DFT results

* Am6ReO12 [R-3]: r²SCAN magnetic moment 1.95 μB per atom
* Cs3MoS3 [C2/m]: r²SCAN+rVV10 distance to the next valence band 0.00 eV
* Mg3RhIn [Cmcm]: r²SCAN interband ε2 (0.5 eV) 45, interband ε2 (0.75 eV) 48, interband ε2 (1 eV) 42, interband ε2 (1.25 eV) 27, interband ε2 (1.5 eV) 26, interband ε2 (2 eV) 16
* Mg3Au2Al [Immm]: r²SCAN nearest neighbours (Au–Al) 2.63 Å, nearest neighbours (Mg–Au) 2.72 Å